DFT results

## NH3-mediated Ge–Si bond scission in the SiGe model cluster Ge(SiH3)(OH)2-SiH3 in water, explicit solvation by 3 extra waters, 1 molar etchant, direct channel, not via an adduct
ωB97M-V/SMD//B3LYP-D4 results
remark: this method missed its lab check
electronic energy of the reactant complex relative to the separated reactants: -43.2 kJ/mol
electronic energy of the intermediate relative to the separated reactants (with the bond broken and a new group on the center): 73.9 kJ/mol
electronic energy of the second transition state relative to the separated reactants (H transfer): 87.9 kJ/mol
electronic energy of the product complex relative to the separated reactants: -38.8 kJ/mol

## amorphous Al2O3 with 7.2×10¹⁴ OH/cm², reaction [C2H5O]* + Mo(cht)(CO)3 → [C2H5O]Mo(cht)(CO)2* + CO (Mo(cht)(CO)3 = tricarbonyl(cycloheptatriene)molybdenum) at a full inhibitor layer of ethanol (bound by EtOH + OH* → C2H5O* + H2O; 5.4 per nm²), A = 1.11 nm² per cell
r2SCAN+rVV10 results
remark: not checked against measurements; one patch of a glass that a learned potential made; the separated products may be too high; the slab has a lower form
reaction energy (from the separated reactants to the separated products): 1.42 eV

## bare Cu(111) surface, reaction HfCp(NMe2)3 → C11H22HfN3* + H* (by C-H scission; HfCp(NMe2)3 = (cyclopentadienyl)tris(dimethylamido)hafnium) at a full inhibitor layer of 1,3-dimethylimidazol-2-ylidene (bound by IMe → C5H7N2* + ½ H2; 3.4 per nm²), A = 1.48 nm² per cell
rev-vdW-DF2//r2SCAN+rVV10 results
remark: not checked against measurements; a product has no bond to the surface, and might desorb; the inhibitors move aside, over an unknown barrier
reaction energy (from the separated reactants to the adsorbed products): 0.79 eV

## melt-quenched amorphous InGaZnO4 (quench rate 270 K/ps), Ga atom (bonded to 5 O; 3.97 Å from the defect) at an O vacancy (charge 0; the missing O was bonded to 1 In, 1 Ga and 2 Zn; nearest metals Zn at 1.7 Å, Zn at 1.7 Å, Ga at 1.7 Å, In at 2.4 Å and In at 3.4 Å)
HSE06 on r2SCAN geometries results
remark: such values missed their lab check; a learned potential made the glass; includes a lasting rearrangement of the glass
quadrupole coupling C_Q of ⁷¹Ga: -11.3 MHz

## gas-phase reaction ZnH(NMe2) → ZnH + NMe2
r2SCAN-D4//PBE0-D3(BJ) results
remark: not checked against measurements
bond dissociation enthalpy at 298 K: 270.5 kJ/mol

## [NbO(O2)(OH)3(H2O)]2- in aqueous media, pentagonal bipyramidal, singlet, ligand bound by 2 O; ligand, in any protonation state: peroxide
ωB97M-V/SMD//B3LYP-D4 with 12 explicit outer waters results
total intrinsic atomic orbital charge on the outer waters: -0.51 e

## the third transition state in the aqueous cleavage of the Si-Si bond of Si(SiH3)2(OH)-SiH3 (a cluster model of silicon) by water, 4 further explicit waters, in pure water, associative path; at this point: Si-Si breaks and H transfer
B3LYP-D4/C-PCM results
Si-Si distance (bond to the leaving group): 2.818 Å
magnitude of the imaginary frequency: 568 cm-1

## dissociation of adsorbed SiF2N(CH3)2 into SiFN(CH3)2* and F* on Si-terminated t-MoSi2(112) (tetragonal)
harmonic transition-state theory on r2SCAN+rVV10//rev-vdW-DF2 results
remark: the same calculation in rev-vdW-DF2 missed its lab check on barriers; the surface itself rearranges
log10 of the backward rate constant in s⁻¹ (300 °C, per site at unit coverages): 7.8

## product complex of the gas-phase protolysis Cu(Me-amd) + HCOOH → Cu(HCOO) + HMe-amd, singlet; HMe-amd: N,N'-dimethylacetamidine, Me-amd: N,N'-dimethylacetamidinate
PW6B95-D3(BJ)//ωB97X-D3(BJ) results
remark: not checked against measurements
enthalpy at 298 K relative to the separated reactants: -234.0 kJ/mol

## nitrogen substituting for oxygen in amorphous gallium zinc oxide with Ga:Zn = 2:1, O site, d(Ga–O) = 1.85, 1.90, 1.90 Å in the defect-free cell
HSE06 (relaxed in HSE06) results
remark: a learned potential made the glass; not checked against measurements, and a related check on crystals missed; one site in one model
effective correlation energy U: -0.50 eV

## an SnS-type monolayer of SnTe, at +2% biaxial strain, in a form with the cell's two metals shifted opposite ways, on the polar form's lattice
DFT (r2SCAN) results
remark: not checked against measurements
energy relative to the polar form: 70.17 meV per 4-atom cell

## Y/Al co-doped SrTiO3 perovskite (2 Y replacing Sr and 2 Al replacing Ti per 8 f.u.), stress-free P1 structure, one SQS configuration, axes of the pseudocubic cell with a ≤ b ≤ c
r2SCAN+rVV10 results
remark: not checked against measurements; omits the quantum motion that keeps real SrTiO3 non-polar; includes local shifts around the defects
mean polar displacement of Ti along a: 0.010 Å
mean polar displacement of Ti along b: 0.054 Å
mean polar displacement of Ti along c: 0.029 Å

## aqueous reaction in which H2SO5 oxidizes the germanium cluster model GeH(GeH3)2-H at its Ge–H bond, concerted oxidation pathway, 3 extra explicit waters, 1 mol L⁻¹ pre-associated etchant
ωB97M-V/SMD//B3LYP-D4 results
remark: this method missed its lab check
Gibbs energy of the reactant complex relative to the separated reactants (25 °C): 25.9 kJ/mol
Gibbs energy of the product complex relative to the separated reactants (25 °C): -368.3 kJ/mol

## ligand-exchange channel of the gas-phase Al(CH3)2Cl + SiH3N(CH3)2 reaction leading to Al(N(CH3)2)(CH3)2 + SiH3Cl
collision-limit rate theory on CCSD(T)//ωB97X-D3(BJ) results
remark: not checked against measurements; no saddle was found, and the real rate may be far lower
log10 of an upper bound on the rate constant in cm³ molecule⁻¹ s⁻¹ (100 °C, high-pressure limit): -15.4
log10 of an upper bound on the rate constant in cm³ molecule⁻¹ s⁻¹ (200 °C, high-pressure limit): -14.3
log10 of an upper bound on the rate constant in cm³ molecule⁻¹ s⁻¹ (300 °C, high-pressure limit): -13.7
log10 of an upper bound on the rate constant in cm³ molecule⁻¹ s⁻¹ (400 °C, high-pressure limit): -13.2

## the reaction CCCC* → 2 C2* on Rh(211)
RPBE//rev-vdW-DF2 results
remark: not checked against measurements
reaction energy (each species adsorbed separately): -0.75 eV

## a-Si2N2O with mixed termination (1.7 NH2 + 3.4 OH + 3.4 NH per nm²), reaction N-H* + HfCp(NMe2)3 → N-Hf(C5H5)(NMe2)2* + HNMe2 (HfCp(NMe2)3 = (cyclopentadienyl)tris(dimethylamido)hafnium), A = 1.18 nm² per cell
ωB97M-V//r2SCAN+rVV10 results
remark: not checked against measurements; its edge-sharing tetrahedra may be unusually reactive; one patch of a glass that a learned potential made; the slab has a lower form
reaction energy (from the separated reactants to the adsorbed products): -1.31 eV
reaction energy (from the separated reactants to the separated products): -0.98 eV
desorption energy of the gaseous product: 0.33 eV